[r²SCAN] K2H2AlOF5 (Cmcm), Ge substituting for Al, 1 in 4: net μ_spin per cell = 1 μ_B, largest on-site spin moment = 0.292 μ_B